Simulation summary

Crystal & Symmetry & Case & Functional & Remark & Result \\
\hline
gaseous B(OEt) & - & name: ethoxoboron & binary-encounter-Bethe (BEB) theory on Hartree-Fock orbitals with an ωB97M-V threshold & not checked against measurements & electron-impact ionization rate coefficient (Maxwellian electrons, kT = 2 eV) 2.5e-16 m³/s; electron-impact ionization rate coefficient (Maxwellian electrons, kT = 3 eV) 1.8e-15 m³/s; electron-impact ionization rate coefficient (Maxwellian electrons, kT = 5 eV) 1.1e-14 m³/s; electron-impact ionization rate coefficient (Maxwellian electrons, kT = 10 eV) 5.4e-14 m³/s \\
O–Ta pair (neutral atoms, isolated) & - & lowest-energy electronic solution found, interaction potential in units of the bare nucleus–nucleus Coulomb energy & scalar-relativistic r2SCAN & not checked against measurements & screening function (0.2 Å apart) 0.218; screening function (0.25 Å apart) 0.167; screening function (0.3 Å apart) 0.130; screening function (0.35 Å apart) 0.101; screening function (0.4 Å apart) 0.0792; screening function (0.45 Å apart) 0.0630 \\
wurtzite AlN co-doped with Ga (8.33% of cation sites) and Lu (8.33% of cation sites) & - & stress-free, Al$_{40}$Ga$_{4}$Lu$_{4}$N$_{48}$ SQS supercell, one configuration, monodomain & r2SCAN meta-GGA & not checked against measurements & elastic constant C11 362 GPa; elastic constant C12 137 GPa; elastic constant C13 112 GPa; elastic constant C33 339 GPa; elastic constant C44 107 GPa \\
dissociation of Rh(acac)3* into Rh(acac)2* and acac* on Rh(111) with 10.2 preadsorbed Si atoms per nm² & - & 1.57 nm² cell, acac: acetylacetonate & rev-vdW-DF2 & this method missed its lab check on clean surfaces' barriers; the saddle is mainly another motion than the bond's breaking; the clean surface's value is doubtful & energy of the transition state less that on the clean surface, both relative to the gas 0.09 eV \\
gaseous ReF3 & - & name: rhenium trifluoride & binary-encounter-Bethe (BEB) theory on Hartree-Fock orbitals with an ωB97M-V threshold & not checked against measurements; Hartree-Fock's electronic state may differ from DFT's & peak total electron-impact ionization cross section 7.12 Å²; electron energy at the peak of the ionization cross section 106 eV \\
InGaZnO$_{4}$ (amorphous) & - & Zn atom (bonded to 4 O; to 5 O without the defect; 2.59 Å from the defect) at an O vacancy (charge +2; the missing O was bonded to 2 In and 2 Zn; nearest metals Zn at 2.0 Å, In at 2.2 Å, In at 2.5 Å, Zn at 2.6 Å and Ga at 3.1 Å) & LAK on r2SCAN geometries & such values missed their lab check; a learned potential made the glass; includes a lasting rearrangement of the glass & quadrupole coupling C_Q of ⁶⁷Zn -15.4 MHz \\
gas-phase dissociative ionization e⁻ + GaMe2(O2CH) → GaMe2⁺ + O2CH + 2 e⁻ & - & - & CCSD(T)//ωB97X-D3(BJ) & not checked against measurements & thermochemical threshold energy at 0 K 11.24 eV \\
cubic C & Fd-3m & coherent twin boundary on (111) & r2SCAN with an RPA correction & not checked against measurements & fault energy 132 mJ/m² \\
wurtzite GaN co-doped with Sr (8.33% of cation sites) and Ti (8.33% of cation sites) & - & zero external stress, random alloy modelled by one Ga$_{40}$Sr$_{4}$Ti$_{4}$N$_{48}$ SQS & r2SCAN+rVV10 & this method missed its lab check & optical permittivity perpendicular to c 5.91; optical permittivity along c 6.16 \\
Nb(110) with one top-layer Nb atom replaced by In & - & - & RPBE on rescaled rev-vdW-DF2 geometries & the same calculation in rev-vdW-DF2 missed its lab check on pure metals & substitution energy (In taken from gaseous InH3 minus 3/2 H2, Nb returned to solid Nb) -2.67 eV; segregation energy (from the like site 4.6 Å deep, negative if this site is favored) -0.90 eV \\
orthorhombic Pt$_{3}$Sb$_{2}$ & Ibam & r2SCAN-relaxed structure, c < a < b & PBEsol + Boltzmann transport with a constant relaxation time & the same calculation in r2SCAN missed its lab check on Hall coefficients for a constant mean free path; the mean Hall coefficient's sign depends on the scattering that is assumed & ordinary weak-field Hall coefficient at 295 K (negative if electron-like) (field along a) 3.81 ×10⁻¹⁰ m³/C; ordinary weak-field Hall coefficient at 295 K (negative if electron-like) (field along b) 1.51 ×10⁻¹⁰ m³/C; ordinary weak-field Hall coefficient at 295 K (negative if electron-like) (field along c) 0.695 ×10⁻¹⁰ m³/C; ordinary weak-field Hall coefficient at 295 K (negative if electron-like) (averaged over directions) 2.00 ×10⁻¹⁰ m³/C \\
bridged organosilica glass (SiCOH) with 25% CH$_{2}$ and 75% O bridges (simulated as Si$_{32}$C$_{16}$O$_{48}$H$_{32}$) & - & one HCl molecule, at the bottleneck of one simulation cell, within a ring of 9 Si, 3 C and 6 O, centered 2.11 Å from the nearest atom of the unperturbed glass, shortest contact H···O 1.87 Å & r2SCAN+rVV10 & not checked against measurements; the glass is a bond-switching model; the top is approximate, as no saddle converged & barrier to permeation (highest point of the easiest path through the glass, relative to the free gas) 0.63 eV; barrier to diffusion (highest point of the easiest path through the glass, relative to the lowest site) 1.10 eV; zero-point correction to the barrier to permeation 0.06 eV \\
one H2O molecule on free-standing monolayer 1H-WSe2 with two Se vacancies, one in each face and as close as they can be & - & - & r2SCAN+rVV10 & r2SCAN+rVV10 missed its lab check on the few such cases measured; one such state, which may not be the lowest & energy relative to the free gas (dissociated and chemisorbed) -2.26 eV \\
N2 adsorbed on Mo(110) & - & - & detailed balance with unit sticking on RPBE//rev-vdW-DF2 & the same calculation in rev-vdW-DF2 missed its lab check on binding energies & log10 of the desorption rate constant in s⁻¹ (200 °C) 8.3; log10 of the desorption rate constant in s⁻¹ (300 °C) 9.7; log10 of the desorption rate constant in s⁻¹ (400 °C) 10.6 \\
cubic Ni$_{3}$Si & Pm-3m & B trapped at a vacancy of Si, relative to the defect-free crystal, B adjacent to 12 Ni, B$_{2}$H$_{6}$ as B source and H$_{2}$ as by-product, pure Si as reservoir for the removed Si & r2SCAN meta-GGA & not checked against measurements & solution energy (without zero-point energy) 2.57 eV; solution energy (with zero-point energy) 2.17 eV \\
amorphous 2:1:3 indium-gallium-zinc oxide & - & O atom (bonded to 1 In, 2 Ga and 1 Zn at 1.84 to 2.18 Å), undefected host, quenched structure no. 2 & r2SCAN meta-GGA & such values missed their lab check; a learned potential made the glass & quadrupole coupling C_Q of ¹⁷O 2.44 MHz; field-gradient asymmetry η 0.83 \\
Mo(C$_{6}$H$_{6}$) surface species on an MoSi$_{2}$(112) slab (tetragonal, Si-terminated) & - & - & optB88-vdW//rev-vdW-DF2 & the same calculation in rev-vdW-DF2 missed its lab check & formation energy (against Mo(s), CH4(g) and H2(g)) 4.53 eV \\
CF$_{2}$O/Ir(211) & - & - & r2SCAN+rVV10//rev-vdW-DF2 & the same calculation in rev-vdW-DF2 missed its lab check & adsorption energy (negative if bound) -1.32 eV; formation energy (against H2O(g), CH4(g), HF(g) and H2(g)) 1.68 eV \\
ScPd2Ga & Fm-3m & r2SCAN structure & r2SCAN with spin–orbit coupling + Boltzmann transport with a constant relaxation time & the same calculation in r2SCAN missed its lab check on Hall coefficients for a constant mean free path; the lattice has imaginary phonons at 295 K in one or more functionals & ordinary weak-field Hall coefficient at 295 K (negative if electron-like) 0.393 ×10⁻¹⁰ m³/C \\
H$_{2}$ adsorbed at the hydroxylated (001) surface of anatase TiO$_{2}$, with a terminal OH density of 4.7 nm⁻² & - & undissociated, 0.78 molecules/nm² & r2SCAN+rVV10 & the real surface's reconstruction is left out & deformation energy of the surface 0.00 eV; deformation energy of the adsorbate 0.00 eV; interaction energy of the deformed adsorbate and surface -0.08 eV; nonlocal dispersion term of the adsorption energy -0.04 eV; zero-point energy change on adsorption 0.06 eV; highest harmonic wavenumber of the adsorbate 4365 cm-1 \\
amorphous Al$_{2}$O$_{3}$ surface with an OH density of 7.2 nm⁻² & - & MoCl5 adsorbed on a full inhibitor layer of HCOOH (bound by HCOOH + OH* → CHO2* + H2O; 4.5 per nm²), supercell area of 1.11 nm² & r2SCAN+rVV10 & not checked against measurements; one patch of a glass that a learned potential made; the slab has a lower form & molecular adsorption energy (negative if bound) -1.36 eV \\
hexagonal SiC & P6$_{3}$mc & interstitial H at the stacking fault (4,1) on (0001), 4H polytype, Zhdanov notation read towards the Si face, charge state +1 & HSE06 on r2SCAN geometries (VASP) & not checked against measurements; uncertain by about 0.005 eV from the potential step across the fault & segregation energy (on the lowest site in or beside the fault, negative if bound, from the side of the polar fault on which the guest's energy is lower) 0.004 eV \\
gaseous MoCl5(NHMe) & - & name: pentachloro(methylamido)molybdenum & ωB97X-D3(BJ) & - & largest Cl-Mo-N angle 170 degrees \\
few-layer WS$_{2}$ (4 layers, stacking order AbA CaC AbA BaB) & - & atomic planes listed from the bottom, A/B/C for anions and a/b/c for cations & r2SCAN+rVV10 & not checked against measurements & valence band maximum relative to the vacuum above (at Γ) -5.370 eV; share of the valence band maximum on layer 1 from the bottom 10 %; share of the valence band maximum on layer 2 from the bottom 36 %; share of the valence band maximum on layer 3 from the bottom 43 %; share of the valence band maximum on layer 4 from the bottom 12 %; conduction band minimum relative to the vacuum above (at 0.53 of the way from Γ to K) -4.070 eV \\